DFT results

At the rev-vdW-DF2 level, H<sub>2</sub> adsorbed on the Ru(0001) surface with 1.3 preadsorbed Cp ligands per nm² (surface cell area 1.59 nm²) (remark: this method missed its lab check on clean surfaces; it may split as it lands; the clean surface's cell may differ in width) shows a change in adsorption energy from the clean surface (positive if weaker) of 0.04 eV.
According to HSE06+rVV10 on r²SCAN+rVV10 geometries, one Co atom on free-standing pristine monolayer 1H-WS2 (remark: not checked against measurements) has a barrier to pass through the sheet from where it lands of 3.33 eV.
At the r²SCAN+rVV10 level, the reaction H(g) + SiH3* → SiH2* + H2(g) (abstraction by a radical) at a surface Si atom at a step's edge on otherwise hydrogen-covered (000-1) face of 4H-SiC with bilayer steps (H adsorbed on a neighbouring Si atom, 2.62 nm² slab cell) (remark: not checked against measurements) shows a reaction energy (from the separated reactants to the separated products) of -0.87 eV, a reaction energy (from the separated reactants to the adsorbed products, before desorption) of -0.91 eV and a desorption energy of the gaseous product of 0.04 eV.
According to B2GP-PLYP-D3(BJ)//ωB97X-D3(BJ), the gas-phase ion-pair formation e⁻ + ZnH(OtBu) → ZnH⁻ + OtBu⁺ (rearranged) + e⁻ (remark: not checked against measurements) has a thermochemical threshold energy at 0 K of 9.00 eV.
At the HSE06 (relaxed in HSE06) level, a single N-for-O substitution in an amorphous oxide with cation composition In:Ga:Zn = 1:4:1 (O site, first coordination shell in the undefected structure: 2 Ga (1.83, 1.87 Å) + 1 In (2.25 Å)) (remark: a learned potential made the glass; not checked against measurements, and a related check on crystals missed; one site in one model) shows a reaction energy of filling the O vacancy (negative if favourable) (from ½N2, charge 0 when empty and -1 when filled, Fermi level at the conduction band minimum) of -0.31 eV and a reaction energy of filling the O vacancy (negative if favourable) (from ½N2, charge +2 when empty and -1 when filled, Fermi level at the conduction band minimum) of -1.23 eV.
At the HSE06 + Boltzmann transport with a constant mean free path level, ScNiSn (P-62m) (r2SCAN-optimized geometry) (remark: the same calculation in r2SCAN missed its lab check; so anisotropic that a polycrystal's value can lie far from the mean) shows an ordinary weak-field Hall coefficient at 295 K (negative if electron-like) (field along a) of 0.182 ×10⁻¹⁰ m³/C, an ordinary weak-field Hall coefficient at 295 K (negative if electron-like) (field along c) of 11.4 ×10⁻¹⁰ m³/C and an ordinary weak-field Hall coefficient at 295 K (negative if electron-like) (averaged over directions) of 3.92 ×10⁻¹⁰ m³/C.
According to LAK on r²SCAN geometries, an In atom (bonded to 6 O; 2.64 Å from the defect) at interstitial H (charge +1; as a hydroxyl; nearest metals In at 2.6 Å, In at 2.6 Å, In at 2.7 Å, In at 2.8 Å and Zn at 3.5 Å) in amorphous 5:1:6 indium-gallium-zinc oxide (remark: such values missed their lab check, which had only other elements; a learned potential made the glass; includes a lasting rearrangement of the glass) has a quadrupole coupling C_Q of ¹¹⁵In of -218 MHz.
According to RPBE, Ta at the Σ5 symmetric tilt GB in bcc Mo with boundary plane (210) and tilt axis [001] (with 1.13 solute atoms per square nanometre) (remark: the same calculation in r2SCAN missed its lab check) has a segregation energy from its most stable site in bulk Mo (negative if bound) (most stable site) of -0.13 eV.
According to r²SCAN+rVV10, polar orthorhombic (Pca21) HfO2 with Yb on 12.5% of the cation sites and compensating vacancies on 3.12% of the O sites (stress-free, one quasi-random Hf28Yb4O62 cell, uniform polarization reversal with the polar and spacer layers swapping roles) (remark: this method missed its lab check; real films switch at far lower fields) has an intrinsic coercive field from the path's steepest slope (forward) of 9.4 MV/cm and an intrinsic coercive field from the path's steepest slope (backward) of 4.6 MV/cm.
At the DFT-PBEsol level, a suspended 0.56 nm diameter [111]-oriented nanowire of Co (Fm-3m) (14 atoms per period) shows a share of the bulk's bonds lost in the ideal cut (bonds of up to 2.94 Å) of 43 % and a share of undercoordinated atoms in the ideal cut of 100 %.
According to r²SCAN+rVV10, the reaction O-H* + Hf(NEtMe)4 → O-Hf(NEtMe)3* + HNEtMe (Hf(NEtMe)4 = tetrakis(ethylmethylamido)hafnium) at a full inhibitor layer of butanethiol (bound by BuSH + OH* → C4H9S* + H2O; 3.3 per nm²) on amorphous HfO2 with 6.7 OH per nm² (1.19 nm² cell) (remark: not checked against measurements; from a constrained structure, not a true saddle; one patch of a glass that a learned potential made) has a transition-state energy (relative to the separated reactants) of 0.62 eV, an activation barrier (from the adsorbed state) of 1.47 eV and a shift of the transition-state energy by the inhibitor (inhibited less uninhibited surface, each at its best site) of 2.78 eV.
According to ωB97M-V//ωB97X-D3(BJ), the gas-phase dissociative electron attachment e⁻ + GaMeF2 → GaMeF⁻ + F (remark: not checked against measurements) has a thermochemical threshold energy at 0 K of 3.80 eV.
At the DFT-PBEsol level, rs-GaN with 4.17 cation% Sc (0 GPa, Ga<sub>46</sub>Sc<sub>2</sub>N<sub>48</sub> quasirandom supercell, single configuration) (remark: the same calculation in r2SCAN+rVV10 missed its lab check) shows an energy relative to the wurtzite phase of 781.7 meV per formula unit.
According to harmonic transition-state theory on RPBE//rev-vdW-DF2, the reaction Ti(NH3)Br4* → TiBr4* + NH3* on N/Ti-terminated TiN(100) (remark: only an estimate, as no saddle converged) has a log10 of the forward rate constant in s⁻¹ (200 °C) of 9.4, a log10 of the forward rate constant in s⁻¹ (300 °C) of 10.3 and a log10 of the forward rate constant in s⁻¹ (400 °C) of 11.0.
According to DFT-r2SCAN, a Zn atom (bonded to 5 O; to 4 O without the defect; 2.75 Å from the defect) at interstitial H (charge -1; as a hydroxyl; nearest metals Ga at 2.2 Å, Ga at 2.5 Å, Ga at 2.7 Å, Zn at 2.8 Å and In at 3.0 Å) in amorphous InGaZnO<sub>4</sub> (remark: not checked against measurements; a learned potential made the glass; metals trap two of the electrons, and in HSE06 such forms are almost never as stable as charge +1; includes a lasting rearrangement of the glass; without the cell's charged background, about 0.2 eV higher per unit of positive charge; with the core hole its sign may differ) has an initial-state Zn 1s binding-energy shift (relative to its element's mean in the defect-free film) of -0.92 eV and an initial-state Zn 1s binding-energy shift (relative to the same atom without the defect) of -0.63 eV.
According to r²SCAN-D4/SMD//B3LYP-D4, Si–O bond scission in Si(OH)<sub>2</sub>F-OSiH<sub>3</sub>, a molecular model of SiO<sub>2</sub>, via acidic hydrolysis with H<sub>3</sub>O⁺ in water (3 additional explicit H₂O, etchant at 1 mol L⁻¹, associative reaction path) (remark: this method missed its lab check; probably too high, as the hydronium must stay beside the bond) has a Gibbs energy barrier at 25 °C (largest rise from the reactants or any minimum reached first) of 77.1 kJ/mol and a log10 of the Eyring rate per bond in s⁻¹ (25 °C, 1 mol/L of etchant) of -0.7.
At the harmonic transition-state theory on r²SCAN+rVV10//rev-vdW-DF2 level, the reaction Al(CH3)* → Al* + CH3* on Al/Rh-terminated RhAl(110) (remark: the same calculation in rev-vdW-DF2 missed its lab check on barriers) shows a log10 of the forward rate constant in s⁻¹ (200 °C) of -4.3, a log10 of the forward rate constant in s⁻¹ (300 °C) of -1.4, a log10 of the forward rate constant in s⁻¹ (400 °C) of 0.6 and a log10 of the backward rate constant in s⁻¹ (300 °C, per site at unit coverages) of 7.6.
According to harmonic transition-state theory on RPBE//rev-vdW-DF2, *AlHCl<sub>2</sub> → *AlHCl + *Cl over Rh(111) (remark: a bond is so stretched that an adsorbate may be little more than its pieces) has a log10 of the backward rate constant in s⁻¹ (300 °C, per site at unit coverages) of 10.1.
According to ωB97M-V/SMD//B3LYP-D4, Ge–O bond cleavage in GeH<sub>2</sub>(SiH<sub>3</sub>)-OH (a cluster model of SiGe) by HF in aqueous solution (3 additional explicit H₂O, etchant at 1 mol L⁻¹, associative reaction path) (remark: this method missed its lab check) has an electronic energy of the reactant complex relative to the separated reactants of -31.0 kJ/mol, an electronic energy of the first transition state relative to the separated reactants (Ge-F forms and 4 H transfers) of 10.9 kJ/mol, an electronic energy of the intermediate relative to the separated reactants (adduct) of -48.9 kJ/mol and an electronic energy of the product complex relative to the separated reactants of -48.7 kJ/mol.
At the r²SCAN+rVV10 level, a chromium atom occupying a boron lattice site (Cr<sub>B</sub>) in h-BN (P6<sub>3</sub>/mmc) shows a distance from the Cr atom to its nearest neighbour, N (charge +1) of 1.78 Å, a displacement of the Cr atom from the lattice site (charge +1) of 1.03 Å, a distance from the Cr atom to its nearest neighbour, N (charge 0) of 1.84 Å and a displacement of the Cr atom from the lattice site (charge 0) of 1.11 Å.
At the r²SCAN+rVV10 level, the reaction N-H* + Hf(NMe2)4 → N-Hf(NMe2)3* + HNMe2 (first ligand exchange) on amorphous Si3N4 with 4.3 NH2 and 4.3 NH per nm² (1.16 nm² surface cell) (remark: one patch of a glass that a learned potential made) shows a zero-point correction to the transition-state energy (relative to the separated reactants) of -0.10 eV.
At the RPBE-D3//r²SCAN+rVV10 level, aniline adsorbed on hydroxylated α-Al2O3(0001), with 15.3 bridging OH per nm² (associative (non-dissociative) adsorption at 0.73 nm⁻²) (remark: not checked against measurements) shows an adsorption energy (negative if bound) of -0.74 eV.
According to HSE06//r²SCAN+rVV10, Si(111), with one Cl on each top Si atom, after replacing 2.6 Cl per nm² by F (1.15 nm² cell) (remark: r2SCAN+rVV10 missed its lab check on level shifts) has a shift of the vacuum level from the unmodified surface (against the potential deep in the slab) of 0.22 eV.
At the harmonic transition-state theory on r²SCAN+rVV10//rev-vdW-DF2 level, the reaction Mo(NH3)Cl* → Mo(NH3)* + Cl* on Mo/N-terminated β-Mo2N(001) (remark: the same calculation in rev-vdW-DF2 missed its lab check on barriers) shows a log10 of the forward rate constant in s⁻¹ (200 °C) of 9.9, a log10 of the forward rate constant in s⁻¹ (300 °C) of 10.4, a log10 of the forward rate constant in s⁻¹ (400 °C) of 10.7 and a log10 of the backward rate constant in s⁻¹ (300 °C, per site at unit coverages) of 12.4.
According to DFT-HSE06, a niobium atom occupying a zirconium lattice site (Nb<sub>Zr</sub>) in monoclinic ZrO<sub>2</sub> (minimum-energy configuration at every charge state) (remark: not checked against measurements) has a relaxation volume (charge -1, Fermi level at the valence band top) of 0.8 Å³ and a relaxation volume (charge -1, Fermi level at the conduction band bottom) of 1.4 Å³.
According to r²SCAN+rVV10, layered hexagonal (held flat) Al0.67Sc0.33N with B on 4.17% of the cation sites (stress-free, one quasi-random Al30Sc16B2N48 cell) has a volume per cation site of 21.73 Å³ and a c/a ratio of 1.277.
According to r²SCAN+rVV10//rev-vdW-DF2, the vaporization of 1/4 Mo<sub>4</sub>F<sub>20</sub>(s) as MoF<sub>5</sub>(g) (molecular crystal, space group C2/m, Z = 1 in the primitive cell) (remark: the same calculation in rev-vdW-DF2 missed its lab check on differences between like compounds) has a static sublimation energy (no vibrations) of 127.9 kJ/mol and a sublimation enthalpy at 298 K of 122.8 kJ/mol.
According to HISS, oxygen-vacancy–nitrogen complex near the amorphous SiO<sub>2</sub>/amorphous InGaZnO<sub>4</sub> interface (model no. 2) (d<sub>int</sub> = 0.5 Å (in a-InGaZnO<sub>4</sub>, from interface #1)) (remark: one site in one model; the same calculation in HSE06 missed its lab check) has a transition level above valence band of amorphous InGaZnO4 (0/-1) of 2.53 eV.
According to HSE06 on r²SCAN geometries, an O atom (bonded to 3 Ga; to 1 In and 2 Ga without the defect; 3.34 Å from the defect) at an O vacancy (charge 0; the missing O was bonded to 3 In and 1 Ga; nearest metals Ga at 1.7 Å, In at 2.2 Å, In at 2.5 Å, In at 2.6 Å and Zn at 3.1 Å) in amorphous 1:3:2 indium-gallium-zinc oxide (remark: such values missed their lab check; a learned potential made the glass) has a quadrupole coupling C_Q of ¹⁷O of -3.35 MHz.
At the DFT-r2SCAN level, an interstitial O2 molecule in amorphous In-Ga-Zn oxide (In:Ga:Zn = 5:1:3) (at a site beside a void where it rests at charge 0 as a triplet O2 molecule, with O bonded to Zn at 2.47 Å, In at 2.64 Å, and O bonded to Zn at 2.40 Å, Fermi level at the conduction band minimum, against O2 gas) (remark: a learned potential made the glass; not checked against measurements, and a related check on crystals missed; without dispersion; one site in one model; includes a lasting rearrangement of the glass) shows a formation energy (charge -1) of 0.48 eV.
According to DFT-r2SCAN, a Ga atom (with a share of the trapped electrons; neighbours O at 1.87, 1.88 and 2.03 Å; nearest metal In at 2.68 Å; 3.89 Å from the defect) at interstitial H (charge -1; as a hydroxyl; nearest metals Ga at 2.4 Å, Ga at 2.5 Å, Ga at 2.5 Å, Ga at 2.8 Å and In at 2.9 Å) in amorphous In-Ga oxide (In:Ga = 1:1) (remark: such values missed their lab check; a learned potential made the glass; it may ionize in a larger cell; metals trap two of the electrons, and in HSE06 such forms are almost never as stable as charge +1; includes a lasting rearrangement of the glass; the sign means little, as η is near 1) has a quadrupole coupling C_Q of ⁷¹Ga of -23.5 MHz and a field-gradient asymmetry η of 0.94.
According to RPBE, the Σ29 (730)[001] symmetric tilt grain boundary in bcc W (remark: not checked against measurements) has a work of separation of 4.50 J/m².